Within r²SCAN+rVV10, beta-AuSe is found to have an elastic modulus c46 of 5.6 GPa.
Within r2SCAN meta-GGA, Ir4Au2B3 (space group #38) is found to have an elastic modulus c44 of 37.4 GPa, an elastic modulus c55 of 18.4 GPa and an elastic modulus c66 of 66.5 GPa.
C7H13N3 (space group #2) was studied in r²SCAN+rVV10, where its elastic modulus c24 equals -4.7 GPa, its elastic modulus c25 equals -2.3 GPa, its elastic modulus c26 equals -0.1 GPa, its elastic modulus c34 equals 1.1 GPa, its elastic modulus c35 equals -1.4 GPa and its elastic modulus c36 equals 1.2 GPa.
Sr3PtZn (space group #11) was studied in r2SCAN meta-GGA, where its elastic modulus c44 equals 14.5 GPa, its elastic modulus c55 equals 8.9 GPa, its elastic modulus c66 equals 13.9 GPa, its elastic modulus c15 equals 9.6 GPa, its elastic modulus c25 equals -4.0 GPa and its elastic modulus c35 equals -1.5 GPa.
Within r2SCAN meta-GGA, Ba2NiSn3 (space group #69) is found to have an elastic modulus c44 of 20.3 GPa, an elastic modulus c55 of 26.0 GPa and an elastic modulus c66 of 20.4 GPa.
HfTiS4 (space group #12) was studied in r²SCAN+rVV10, where its elastic modulus c44 equals 53.8 GPa, its elastic modulus c55 equals 34.9 GPa, its elastic modulus c66 equals 19.9 GPa, its elastic modulus c15 equals -10.2 GPa, its elastic modulus c25 equals -6.7 GPa and its elastic modulus c35 equals -39.5 GPa.
Pd5Pt2Cu (space group #71) was studied in r2SCAN meta-GGA, where its elastic modulus c11 equals 312 GPa, its elastic modulus c12 equals 135 GPa, its elastic modulus c13 equals 178 GPa, its elastic modulus c22 equals 287 GPa, its elastic modulus c23 equals 187 GPa and its elastic modulus c33 equals 255 GPa.
BiScS2 (space group P1) was studied in r²SCAN+rVV10, where its elastic modulus c44 equals 11.8 GPa, its elastic modulus c55 equals 7.1 GPa, its elastic modulus c66 equals 29.0 GPa, its elastic modulus c14 equals 0.7 GPa, its elastic modulus c15 equals 0.7 GPa and its elastic modulus c16 equals -1.2 GPa.